Calculated properties

Formula, Case, Functional, Remark, "Solute trapping energy at the most stable trap site relative to an interstitial site in bulk Cu, negative if trapped [eV]"
O at the Σ9 (114)[1-10] symmetric tilt grain boundary in fcc Cu, one solute atom per 1.08 nm², GGA-PBEsol, the same calculation in r2SCAN missed its lab check, -0.71